First-principles data

α-aluminium trifluoride [R3̄c], germanium replacing aluminum (Ge_Al), chemical potentials referenced to the elemental phases by r2SCAN with HSE06 band edges (remark: not checked against measurements) => midgap formation energy 6.16 eV, preferred defect charge q with the electron chemical potential at mid-gap 1 e
isolated neutral F–Ti atom pair, ΔE = E_pair − ΣE_atom, lowest electronic state identified by scalar-relativistic CCSD(T) (remark: not checked against measurements) => E_int at R = 0.4 Å 882.8 eV, E_int at R = 0.45 Å 647.1 eV, E_int at R = 0.5 Å 471.2 eV, E_int at R = 0.6 Å 248.9 eV, E_int at R = 0.7 Å 136.9 eV, E_int at R = 0.8 Å 78.90 eV
the aqueous oxidation of the Ge-Ge bond of Ge(GeH3)3-GeH3 (a cluster model of germanium) by HO2⁻, 3 further explicit waters, etchant at 1 mol/L, multistep oxidation by ωB97M-V/SMD//B3LYP-D4 (remark: this method missed its lab check; no saddle was found, so a constrained structure stands in for it) => electronic energy of the first transition state relative to the separated reactants (Ge-O forms and Ge-Ge breaks) 14.0 kJ/mol
near-interfacial O_i defect in an a-Al₂O₃/a-InGaZn₄O₇ stack, site 0.6 Å into a-InGaZn₄O₇ as measured from interface 2, bonding partners 1 In + 1 O + 1 Zn and 1 Al + 2 In + 1 Zn in charge states 0 and -2, respectively by TASK (remark: one site in one model; shallow levels aren't counted) => preferred charge state for a Fermi level at the valence band top of amorphous InGaZn₄O₇ 0.00 e, q(E_F = E_CBM), a-InGaZn₄O₇ -2 e
La–Y co-doped polar o-phase ZrO₂ (Pca2_1) with La on 6.25% and Y on 6.25% of cation sites, compensated by vacancies on 3.12% of O sites, cell and ions relaxed to zero stress, single Zr₂₈La₂Y₂O₆₂ SQS cell, single-domain state, 1 along the long axis, 3 along P measured from the fluorite phase by r²SCAN (remark: not checked against measurements; the polar phase is strongly distorted; functionals disagree widely) => piezoelectric strain coefficient d33 0.2 pm/V, d33,f (clamped film, along c) -0.25 pm/V
Ge:Al (Fd-3m, [Al] = 2.0×10²⁰ cm⁻³, 0.463% of Ge sites), periodic dopants in the neutral charge state, undoped r2SCAN lattice vectors, spin-orbit effects omitted, bottom of the conduction band taken at L by TASK on r2SCAN geometries (remark: the same calculation in HSE06 missed its lab check) => optical band gap widening 0.324 eV, m*_h,opt 0.240 m_e, Drude plasma frequency 1.08 eV
methylated amorphous SiO2 (a model of SiOCH), with 2.8 Si-CH3 and 1.4 OH per nm², dichlorobis(cyclopentadienyl)hafnium adsorbed, 1.45 nm² cell by transition-state theory on optB88-vdW//r2SCAN+rVV10 (remark: not checked against measurements; one patch of a glass that a learned potential made; the slab may have a lower form) => Arrhenius activation energy E_a,des for desorption of the intact molecule, T = 250 °C 0.97 eV, decadic logarithm of the molecular desorption rate constant in s⁻¹ at 150 °C 6.7, decadic logarithm of the molecular desorption rate constant in s⁻¹ at 250 °C 9.0, decadic logarithm of the molecular desorption rate constant in s⁻¹ at 350 °C 10.5, decadic logarithm of the molecular desorption rate constant in s⁻¹ at 450 °C 11.5
gas-phase dissociative ionization e⁻ + GeCl2(OMe) → GeCl2 + OCH3⁺ (rearranged) + 2 e⁻ by CCSD(T)//ωB97X-D3(BJ) (remark: not checked against measurements) => reaction threshold energy from thermochemistry at 0 K 8.90 eV
non-polar orthorhombic (Pbcn) HfO₂ with Sn on 6.25% of the cation sites and uncompensated vacancies on 1.56% of the O sites, zero pressure, one Hf₃₀Sn₂O₆₃ SQS by HSE06 on r2SCAN+rVV10 geometries (remark: not checked against measurements) => energy relative to the polar orthorhombic Pca2_1 phase -12.5 meV per formula unit
F on O's site in amorphous In-Ga-Zn oxide (In:Ga:Zn = 2:1:3) by DD-PBE0 (remark: a learned potential made the glass; not checked against measurements) => standard deviation over sites of the reaction energy for filling the O vacancy from ½F₂ (charge 0 when empty, +1 when filled, Fermi level at the CBM) 0.48 eV
a free-standing (011) film of 8 cation layers cut from monoclinic (P21/c) HfO2, with 2 H2O taken up on each face per 37 Å² cell by LDA on r2SCAN+rVV10 geometries (remark: the same calculation in r2SCAN+rVV10 missed its lab check) => surface formation energy (mean of both faces, relative to the crystal and free H2O at 0 K) 0.08 J m⁻², ΔE per adsorbed H₂O with respect to the clean film (negative when adsorption is favored) -2.042 eV
sinoite (disilicon dinitride oxide), nitrogen-on-oxygen antisite defect (N_O), charge +1, spin 1, about Cs symmetry, nucleus: Si with 4 N at 1.69 to 1.77 Å, 1.77 Å from the atom with the most spin, mean of 2 alike by HSE (remark: HSE06, which gave the structure, may spread the hole too far; the isotropic part lacks core polarization) => ²⁹Si principal hyperfine coupling constant (smallest in magnitude) 21.7 MHz, median-magnitude eigenvalue of A(²⁹Si) 22.7 MHz, largest-magnitude principal value of the ²⁹Si hyperfine tensor 23.0 MHz
rock salt GaN with Nd on 4.17% of the cation sites, stress-free, one quasi-random Ga46Nd2N48 cell by r2SCAN+rVV10 (remark: this method missed its lab check) => total energy difference with respect to the wurtzite phase 847.3 meV per formula unit
Ge in place of one Ni atom 0.7 Å below the Ni-terminated δ-Ni2Si(100) surface, axes b < a < c, Ge relaxes off the site by RPBE on rescaled rev-vdW-DF2 geometries (remark: the same calculation in rev-vdW-DF2 missed its lab check on pure metals; the clean slab may be magnetic) => ΔE for host + Ge(s) → host with Ge replacing one Ni + Ni(s, ferromagnetic) 0.19 eV
ZrO₂ (polar orthorhombic Pca2₁) doped with Y on 18.8% of the cation sublattice and charge-balanced by vacancies on 4.69% of O sites, cell and ions relaxed to zero stress, single Zr₂₆Y₆O₆₁ SQS cell, single-domain state, 1 along the long axis, 3 along P measured from the fluorite phase by r²SCAN (remark: not checked against measurements; the polar phase is strongly distorted; a more distorted form of the stress-free polar phase is lower) => piezoelectric strain coefficient d33 0.0 pm/V, piezoelectric strain coefficient d31 2.7 pm/V, piezoelectric strain coefficient d32 -1.6 pm/V, piezoelectric strain coefficient d15 4.2 pm/V, piezoelectric strain coefficient d24 13.4 pm/V, d33,f (clamped film, along c) 0.05 pm/V
bare AlN(10-10), etch step HBr(g) → Br (on 1 Al) + H (on 1 N) (HBr splitting its H-Br bond, starting over Al and N), 0.93 nm² cell by RPBE//r2SCAN+rVV10 (remark: not checked against measurements) => E(product) − E(separated reactants) -2.87 eV
fluorinated monoclinic ZrO2(-111), with 18.0 F per nm², ligand transfer F* + AlCl3 → Cl* + AlFCl2, which hands Cl to a top Zr atom (originally bonded to 5 F and 3 O), 1.33 nm² cell by ωB97M-V//r2SCAN+rVV10 (remark: not checked against measurements; the starting site has a lower form; the surface is metastable, as it has a lower form) => reactant adsorption energy before reaction (negative means binding) -1.56 eV, ΔE (separated reactants → separated products) 0.17 eV, E(adsorbed products) − E(separated reactants) -0.84 eV, desorption energy of the volatile product 1.01 eV
gas-phase reaction Ga(acac) + H2O → Ga(OH) + Hacac, acac: acetylacetonato by r2SCAN-D4//PBE0-D3(BJ) (remark: not checked against measurements) => enthalpy of reaction at 298 K 52.5 kJ/mol
a-GaZnO (Ga:Zn = 1:1), O atom (neighbours Ga at 1.81 Å (which has 4 O), Ga at 1.85 Å (3 O), Ga at 1.92 Å (5 O); 3.21 Å from the defect) at an O vacancy (charge +1; the missing O was bonded to 2 Ga and 2 Zn; nearest metals Ga at 1.7 Å, Zn at 2.0 Å, Ga at 2.5 Å, Zn at 2.7 Å and Zn at 2.9 Å) by HSE06 on r2SCAN geometries (remark: a learned potential made the glass; this form is never the stable one in HSE06) => atomic s spin population ρ_s in the PAW sphere 0.003 electrons, p-electron spin moment of the atom within its PAW sphere 0.043 electrons
wurtzite CoO(0001) with 5.7 bridging OH per nm² (a model of cobalt's native oxide), reaction O-H* + Ru(tmm)(CO)3 → O-Ru(CO)3(tmm·H)* (Ru(tmm)(CO)3 = tricarbonyl(trimethylenemethane)ruthenium) at a full inhibitor layer of acetic acid (bound by AcOH + OH* → C2H3O2* + H2O; 5.7 per nm²), less one molecule per cell,, 1.40 nm² cell by HSE06-D3(BJ)//r2SCAN+rVV10 (remark: not checked against measurements; a higher saddle may lie on the way; an unconfirmed saddle) => E_TS relative to the separated reactants 1.18 eV, ΔE‡ (from the adsorbed state) 1.87 eV, ΔE_TS, inhibited minus uninhibited surface, each at its best site 0.81 eV
titanium trialuminide (Al₃Ti) [I4/mmm], suspended (112)-oriented film, 1.14 nm in thickness,, D022 structure, 5 atomic layers, 300 K, current along [1-10] by RPBE on rescaled r2SCAN geometries (remark: not checked against measurements; functionals differ widely on its moments) => Sharvin conductance per unit width 5.36 G₀/nm, ballistic conductance normalised to cross-sectional area 0.359 ×10¹⁵ S/m², ratio of ballistic conductance per cross-sectional area to that of the bulk 0.749, σ/σ_bulk (same constant τ) 0.432
a-InGaO (In:Ga = 3:1), In atom (bonded to 5 O and 1 H; to 6 O without the defect; 2.05 Å from the defect) at an O vacancy holding one H (charge -1; as H on metal; the missing O was bonded to 3 In and 1 Ga; nearest metals In at 2.1 Å, Ga at 2.2 Å, In at 2.5 Å, In at 2.7 Å and In at 3.7 Å) by r²SCAN (remark: such values missed their lab check, which had only other elements; a learned potential made the glass; it may ionize in a larger cell; metals trap two of the electrons, and in HSE06 such forms are almost never as stable as charge +1) => C_Q (e²qQ/h) of ¹¹⁵In 215 MHz, EFG tensor asymmetry 0.50
an isolated pair of neutral Co and Cd atoms, lowest electronic state found, head-on collision, by centre-of-mass energy by scalar-relativistic r2SCAN (remark: not checked against measurements) => internuclear separation at closest approach for E = 300 eV 0.836 Å, internuclear separation at closest approach for E = 1000 eV 0.610 Å, internuclear separation at closest approach for E = 3000 eV 0.4376 Å
CuCl₂(001) slab, reaction Cu(PMe3)* + 2 Cl* → Cu vacancy + CuCl2(PMe3)(g) at a top Cu atom (originally bonded to 4 Cl), 1.67 nm² supercell by rev-vdW-DF2//r2SCAN+rVV10 (remark: not checked against measurements; a lower magnetic state may exist; a state may be metastable; its electronic state is in doubt) => energy required for desorption of the etch product 2.40 eV